formula & symmetry & case & theory & remark & result \\
\hline
MoFeB2 & Pmc21 & +2% biaxial strain in the (100) plane, other dimensions held & PBEsol & - & density of states within about 0.2 eV of the Fermi level 0.648 states/eV per atom; spin polarisation near the Fermi level -40.61 %; largest spin moment on one atom 1.479 μB; energy relative to the unstrained cell 15.05 meV/atom; mean in-plane stress, positive in tension 13.01 GPa \\
orthorhombic W$_2$O$_3$S$_3$ & Cmmm & - & r2SCAN & doubtful: the average over energy may be far from the value at the Fermi level itself, and can even change the other way & density of states within about 0.2 eV of the Fermi level 0.287 states/eV per atom \\